Calculated properties

Cl solute at an asymmetric (10 $\bar{6}$ $\bar{4}$ 1)/(8 $\bar{6}$ $\bar{2}$ $\bar{9}$) boundary (θ = 70°) in HCP Ru, lowest-energy decoration found, 7.94 solute atoms per nm² by GGA-PBEsol (remark: not checked against measurements; the solute changed the boundary's structure; a lower structure may exist) => mean solute segregation energy relative to the most stable bulk Ru site (negative for binding) -3.71 eV